Calculated properties

Task: estimate the r2SCAN+D3(BJ) result for a nanosheet of SnO2 (P6_3mc) (1-layer-thick film).
Answer: cleavage energy 0.38 J/m^2

Q: What does DFT-LDA give for a nanosheet of PtTaS3Se (Pm) (1-layer-thick film)?
A: The cleavage energy is 0.37 J/m^2.

Q: What does r2SCAN+D3(BJ) give for a nanosheet of NbNaCl6 (P2_1/c) (2-layer)?
A: The cleavage energy is 0.23 J/m^2.

Q: What does vdW-DF2 give for a nanosheet of PbO (Pmn2_1) (1-layer-thick film)?
A: The cleavage energy is 0.27 J/m^2.

Task: estimate the PET-OMat-S+D3(BJ) (machine-learned potential) result for a nanosheet of PtSnS4 (P2/m) (2-layer).
Answer: cleavage energy 0.44 J/m^2

Q: What does rev-vdW-DF2 give for a nanosheet of orthorhombic SiP (Cmc2_1) (2-layer)?
A: The cleavage energy is 0.33 J/m^2.

Q: What does PET-MAD-S 1.6+D3(BJ) (machine-learned potential) give for a nanosheet of Sn2S3Se (C2/m) (1-layer-thick film)?
A: The cleavage energy is 0.29 J/m^2.

Q: What does PBE+D3(BJ) give for a sheet of BiSbSeTe2 (P21/m) (1 layer)?
A: The cleavage energy is 0.42 J/m^2.